Q: What does DFT-r2SCAN give for AgPdV₂S₄ (space group No. 164)?
A: The electronic DOS at the Fermi energy is 0.44 per eV per atom.

Q: What does DFT-r2SCAN give for WPt₂Ge₃ (space group No. 26)?
A: The Ge 4p PDOS per atom integrated over occupied states is 2.7 and the occupied Ge 4p band centre relative to EF is -4.54 eV.

Q: What does DFT-r2SCAN give for V₆FeNi (space group No. 200)?
A: The electronic DOS at the Fermi energy is 0.69 per eV per atom.

Q: What does r2SCAN+rVV10 give for RaLa₂MnS₅ (space group No. 140)?
A: The ΔE to next VB (same spin) is 0.00 eV.

Task: estimate the DFT-r2SCAN result for Y₃ScS₆ (space group No. 148).
Answer: average net Bader charge per Y atom 2.06 e, average net Bader charge per Sc atom 1.90 e and average net Bader charge per S atom -1.35 e

Q: What does DFT-r2SCAN give for RhPt₂Cu (space group No. 123)?
A: The Rh atomic magnetic moment μ(Rh) is 1.11 μB, the Pt atomic magnetic moment μ(Pt) is 0.35 μB and the Cu atomic magnetic moment μ(Cu) is 0.08 μB.

Q: What does r2SCAN+U give for BaGd₂CoO₅ (space group No. 71)?
A: The Ba 5p PDOS per atom integrated over occupied states is 5.9, the centre of gravity of the occupied Ba 5p states with respect to the top of the valence band is -12.28 eV, the Gd 5d PDOS per atom integrated over occupied states is 1.3, the centre of gravity of the occupied Gd 5d states with respect to the top of the valence band is -3.24 eV, the Gd 4f PDOS per atom integrated over occupied states is 7.1 and the centre of gravity of the occupied Gd 4f states with respect to the top of the valence band is -3.15 eV.

Task: estimate the DFT-HSE06 result for K₂U(BO₃)₂ (space group No. 166).
Answer: max. abs. magnetic moment per U atom (within atomic spheres) 1.68 μB

Q: What does DFT-r2SCAN give for Sc₂MnAg (space group No. 123)?
A: The electronic DOS at the Fermi energy is 0.88 per eV per atom.

Task: estimate the DFT-r2SCAN result for Zr5FeAu2 (space group Pbam).
Answer: antiferromagnetic transition temperature 25 K, TMF 34 K, Weiss temperature 6.1 K, spin-wave bandwidth 101 meV, highest magnon speed 28 km s⁻¹ and smallest spin wave velocity 19 km s⁻¹

Q: What does DFT-r2SCAN give for NbNi₅Pt₆ (space group No. 65)?
A: The heat of formation is -0.30 eV atom⁻¹.

Task: estimate the DFT-r2SCAN result for SrAu₅Sn₂ (space group No. 71).
Answer: mean Bader basin volume V_Bader of Sr 19.9 Å³, mean Bader basin volume V_Bader of Au 24.0 Å³ and mean Bader basin volume V_Bader of Sn 21.0 Å³

Task: estimate the r2SCAN+rVV10 result for Cs₃Ru₂OCl₁₀ (space group No. 139).
Answer: unscreened plasma frequency 0.59 eV, r.m.s. Fermi speed 0.83 ×10⁵ m/s, product of electrical resistivity ρ and carrier mean free path λ 120 ×10⁻¹⁶ Ω m², minimum plasma energy ħω_p 0.03 eV, maximum Drude plasma frequency 0.73 eV and electrical resistivity times electron mean free path (ρ·λ) for transport along the best axis 80.0 ×10⁻¹⁶ Ω m²

Task: estimate the DFT-r2SCAN result for Y₂TaRh₄Ge₃ (space group No. 115).
Answer: bulk modulus B 158 GPa

Task: estimate the r2SCAN+rVV10 result for C₁₀H₁₂ClN₃O₃S (space group No. 9).
Answer: nearest-neighbour H–N distance 1.04 Å, nearest-neighbour C–H distance 1.08 Å, nearest-neighbour C–N distance 1.32 Å, nearest-neighbour C–O distance 1.35 Å, C–C nearest-neighbor distance 1.36 Å and nearest-neighbour O–S distance 1.44 Å

Task: estimate the DFT-r2SCAN result for NpAsSe (space group No. 11).
Answer: net magnetic moment μ 0.00 Bohr magnetons per atom

Task: estimate the r2SCAN+rVV10 result for KTaS₄ (space group No. 15).
Answer: conduction-band effective mass 0.53 mₑ

Task: estimate the DFT-r2SCAN result for CsPaV₂O₈ (space group No. 164).
Answer: average net Bader charge per Cs atom 0.92 e, average net Bader charge per Pa atom 3.09 e, average net Bader charge per V atom 2.27 e and average net Bader charge per O atom -1.07 e

Q: What does DFT-r2SCAN give for BaCuF₅ (space group No. 12)?
A: The net magnetic moment μ is 0.00 Bohr magnetons per atom.

Q: What does DFT-r2SCAN give for La2TeO6 (space group P212121)?
A: The Te 5p PDOS per atom integrated over occupied states is 1.2, the centre of gravity of the occupied Te 5p states with respect to the top of the valence band is -4.66 eV, the O 2p PDOS per atom integrated over occupied states is 4.9 and the centre of gravity of the occupied O 2p states with respect to the top of the valence band is -1.69 eV.

Task: estimate the DFT-r2SCAN result for Ir₅Pt (space group No. 123).
Answer: average net Bader charge per Ir atom 0.03 e and average net Bader charge per Pt atom -0.13 e

Task: estimate the r2SCAN+rVV10 result for Cs₂KHgBr₅ (space group No. 36).
Answer: electric field gradient Vzz at K 1.45 ×10²¹ V/m², η of the EFG at K 0.52, magnitude of CQ(K) 2.12 MHz and maximum potassium nuclear quadrupole resonance (NQR) frequency 1.11 MHz

Q: What does r2SCAN+rVV10 give for Tl₂PbS₃ (space group No. 71)?
A: The V/N is 24.8 A^3/atom.

Q: What does DFT-r2SCAN give for MnFeB₂ (space group No. 38)?
A: The elastic stiffness constant C44 is 200 GPa, the elastic stiffness constant C55 is 195 GPa and the elastic stiffness constant C66 is 215 GPa.